With r2SCAN+U, we obtain for rhombohedral Sr6BiFe(BO3)6 in R-3, #148 a dE_g/dP of -22.2 meV/GPa, a computed V(dE_g/dV) of 1.82 eV, a computed direct band gap deformation potential ∂Eg,dir/∂ln V of 1.78 eV, a volume dependence of the magnetic moment, ∂ln m/∂ln V of 0.01 and a bulk modulus −V(∂P/∂V) of 81.9 GPa. With r²SCAN, we obtain for clinopyroxene zinc metasilicate a modulus of rigidity of 51.9 GPa, a modulus of elasticity of 130 GPa, a Poisson's ratio ν of 0.25, a ρ of 4.24 g/cc, a bulk modulus −V(∂P/∂V) of 68.4 GPa and a Ranganathan–Ostoja-Starzewski anisotropy index of 1.5. As measured, ZnSiO3 (C2/c) has a bulk modulus of 75 GPa (clinopyroxene HT-C2/c). As measured, ZnSiO3 (ilmenite, R-3) has a density of 5.253 g/cm³ (X-ray density, powder X-ray diffraction).